Calculated properties

[r2SCAN+D4] Na₂LiAg₂AuC₆ (space group C2): harmonic mean of the directional hole effective masses = 2.270 m0
[PBEsol] BeZn4S3Se2 (space group R3m): harmonic mean of the directional hole effective masses = 0.374 m0, Voigt–Reuss–Hill shear modulus = 33.69 GPa, VRH-averaged elastic modulus E = 87.84 GPa, elastic constant C11 = 118.9 GPa, elastic constant C12 = 54.68 GPa
[r2SCAN] AgZnAsSe4 (space group I-4) (remark: doubtful): harmonic mean of the directional hole effective masses = 0.296 m0
[r2SCAN] Sr₆SnSiNF (space group F4̄3m) (remark: doubtful: the gap is so narrow that the bands may be inverted): harmonic mean of the directional hole effective masses = 0.068 m0
[rMGGAC] Al₂SSe₂ (space group Imm2): harmonic mean of the directional hole effective masses = 1.280 m0
[PBEsol] Ga₃PAsSb (space group Imm2) (remark: doubtful: the gap is so narrow that the bands may be inverted): harmonic mean of the directional hole effective masses = 0.065 m0
[HSE06] Fr₆S₂IBr (space group P6̄m2) (remark: doubtful): harmonic mean of the directional hole effective masses = 5.137 m0
[rVV10] GaAlTe2 (space group P-6m2) (remark: doubtful: the gap is so narrow that the bands may be inverted): harmonic mean of the directional hole effective masses = 0.163 m0
[HSE12] Sc2GeO5 (space group Cmc21) (remark: doubtful): harmonic mean of the directional hole effective masses = 1.665 m0
[LDA] YNaOS (space group R3̄m): harmonic mean of the directional hole effective masses = 2.219 m0
[revTPSS] SnB₂TiSe₆ (space group R3̄): harmonic mean of the directional hole effective masses = 0.358 m0
[PBEsol] Ba₄H₄At₃Cl (space group I4mm): harmonic mean of the directional hole effective masses = 0.678 m0, Voigt–Reuss–Hill shear modulus = 13.52 GPa, VRH-averaged elastic modulus E = 34.20 GPa, maximum phonon frequency at Γ (simulation cell) = 910.8 cm^-1, mixing enthalpy with respect to P4/nmm BaHAt and P4/nmm BaHCl = 25.14 meV per atom, polycrystalline Poisson's ratio ν (Hill average) = 0.265
[PBEsol] Rb₄AuI₂Cl (space group P2/m) (remark: doubtful): harmonic mean of the directional hole effective masses = 1.162 m0
[r2SCAN] In₂AlAs₂P (space group Cm): harmonic mean of the directional hole effective masses = 0.180 m0
[PBEsol] Na2ZrBr6 (space group Fm-3m) (remark: doubtful): harmonic mean of the directional hole effective masses = 1.052 m0
[PBEsol] Na6O2S (space group P-31m) (remark: doubtful): harmonic mean of the directional hole effective masses = 5.263 m0